Computed values

When the (010) surface of TiTaSi4 [P21/m] (7.2 Å film) is calculated with DFT (LDA) (remark: doubtful: it includes the strain energy of another functional's geometry), the E_surf is 1.83 J/m^2.

We ran rSCAN on a (11-20)-oriented surface of Sc3C2F [P-3m1] (9.9 Å thick) (remark: doubtful: it includes the strain energy of another functional's geometry) and found that its E_surf is 2.17 J/m^2.

We ran RPBE on a (110)-oriented surface of cubic BAs [F-43m] (8.5 Å thick) and found that its E_surf is 1.28 J/m^2.

We ran DFT-PBEsol on the (11-20) surface of HfZrN2 [P-6m2] (9.5 Å film) (remark: doubtful: it includes the strain energy of another functional's geometry) and found that its E_surf is 2.80 J/m^2.

When a (110)-oriented surface of SnSeS [Imma] (13.5 Å thick) is calculated with DFT-PBE, the E_surf is 0.24 J/m^2.

We ran DFT-PBEsol on a (11-20)-oriented surface of In2GaTe2Se [P3m1] (6.3 Å thick) and found that its E_surf is 0.38 J/m^2.

When a (010)-oriented surface of Ca2AgZn [Amm2] (8.1 Å thick) is calculated with DFT-PBEsol, the E_surf is 0.75 J/m^2.

When a (010)-oriented surface of orthorhombic BiF3 (3.6 Å thick) is calculated with PBE+D3 (remark: doubtful: it includes the strain energy of another functional's geometry), the E_surf is 0.45 J/m^2.

We ran DFT (LDA) on a (11-20)-oriented surface of NiCuSb2 [P-3m1] (6.1 Å thick) (remark: doubtful: it includes the strain energy of another functional's geometry) and found that its E_surf is 1.12 J/m^2.

When a (100)-oriented surface of Nb3B2 [P4/mbm] (6.2 Å thick) is calculated with DFT-PBE (remark: doubtful: it includes the strain energy of another functional's geometry), the E_surf is 3.25 J/m^2.

We ran DFT (r2SCAN) on the (001) surface of CdO [Fm-3m] (9.4 Å film) and found that its E_surf is 0.77 J/m^2. In experiments on CdO (Fm-3m), the mean surface energy is 0.5 J/m² (rough surface enthalpy from heat of dissolution of powder, heat of solution calorimetry).

When a (010)-oriented surface of CuInSeS [Cc] (11.9 Å thick) is calculated with DFT-PBE (remark: doubtful: it includes the strain energy of another functional's geometry), the E_surf is 0.40 J/m^2.

When the (100) surface of CoCdAs [P4/nmm] (6.0 Å film) is calculated with DFT-PBE (remark: doubtful: it includes the strain energy of another functional's geometry), the E_surf is 0.63 J/m^2.

We ran DFT (r2SCAN) on a (001)-oriented surface of Ti2VN3 [I4/mmm] (18.8 Å thick) and found that its E_surf is 1.18 J/m^2.

We ran DFT-PBEsol on a (11-20)-oriented surface of VNbC2 [P-6m2] (9.1 Å thick) and found that its E_surf is 3.19 J/m^2.

When a (100)-oriented surface of LaSbTe [P4/nmm] (6.6 Å thick) is calculated with DFT-PBE, the E_surf is 0.85 J/m^2.